First-principles data

Within TASK, V_Ga near the interface of pseudomorphic Al0.25Ga0.75N on GaN(0001) (4.2-Å depth in GaN relative to interface 2, (000-1) (N-polar) GaN face adjoining Al0.25Ga0.75N, bonded to 4 N atoms) (remark: one site in one model; one charge is only metastable; the defect moves or rebonds away from this site; includes a wider rearrangement of the stack; the same calculation in HSE06 missed its lab check) is found to have a trap energy ET − EV for the +4/+3 transition, with respect to the GaN valence band of -0.61 eV.
Within RPBE//rev-vdW-DF2, SiHCl2 adsorbed on Si-terminated C54-TiSi2(111) precovered with 3.9 (Cp) per nm² (periodic surface cell of 1.82 square nanometres) (remark: the same calculation in rev-vdW-DF2 missed its lab check on clean surfaces; the layer has a lower arrangement that the search missed) is found to have a formation energy referenced to gas-phase HCl, SiH4 and H2 of 0.01 eV.
Be on Ga's site next to a vacancy of Ga in wurtzite GaN [P63mc] (net spin 1 μB at charge +1 and 0 μB at charge 0, in a metastable form at charge 0) was studied in DD-r2SCAN (remark: the same atoms are lower as another defect; such barriers missed their lab check, and real ones can be far lower), where its electron capture barrier Eb (classical, CCD, initial charge state q = +1) equals 0.37 eV, its electron capture barrier from Marcus theory (initial charge state +1) equals 0.33 eV and its hole capture barrier from Marcus theory (initial charge state 0) equals 0.59 eV.
Within r2SCAN+rVV10//rev-vdW-DF2, the reaction Al(CH3CH(CH2)CH3)2(MeCp)* → Al(CH3CH(CH2)CH3)2* + (MeCp)* on Al-terminated D023-ZrAl3(110) (remark: this method puts whole depositions too far uphill) is found to have a reaction energy with each species adsorbed separately of -0.75 eV.
Within HSE06, a tungsten–vacancy defect pair (W(In)–V(Ga)) in Ga1 In1 O4 Zn1 [P2/m, monoclinic] (Ga and Zn ordered in rows, charge -1, spin 1/2, on the In site with 6 O at a mean 2.19 Å, about C1 symmetry, nucleus: Zn with 4 O at 1.96 to 2.01 Å, 3.62 Å from the atom with the most spin) (remark: sensitive to the k-mesh; the isotropic part lacks core polarization) is found to have a ⁶⁷Zn A-tensor principal value closest to zero of 4.82 MHz, a principal component of A(⁶⁷Zn) with the second-largest absolute value of 4.87 MHz and a ⁶⁷Zn principal hyperfine coupling constant (largest in magnitude) of 5.69 MHz.
Within r2SCAN ΔSCF on r2SCAN+rVV10 geometries, a C atom (bonded to 3 H and C; one of 4 alike) of intact adsorbed Si(OEt)4 on pristine (010) facet of Pnma NiSi (smallest lattice constant b) (surface concentration Γ = 0.44 nm⁻²) (remark: its lab check passed, but had no case like this; the thin slab distorts; the surface is metastable, as it has a lower form) is found to have a C 1s binding energy (referenced to the Fermi level, calibrated to one measured line) of 285.55 eV.
[Ir(C5H7O2)(H2O)4]²⁺ in aqueous solution (octahedral, singlet, ligand bound by 2 carbonyl O; ligand, in any protonation state: acetylacetonate) was studied in ωB97M-V/SMD//B3LYP-D4 with 12 explicit outer waters, where its sum of IAO charges on the outer-shell water molecules equals 0.61 e.
Within r2SCAN+rVV10, an O atom (in C4MoO4; bonded to C) of reacted Mo(CO)6 (split into C4MoO4 (on Ti), C (on Ti), O (on Ti) and CO (on Ti)) on adsorbate-free Ti(0001) (surface concentration Γ = 0.84 nm⁻²) (remark: other products may be lower) is found to have a bond length d(O-C) of 1.15 Å and a height relative to the topmost heavy atom of the surface before adsorption of 4.2 Å.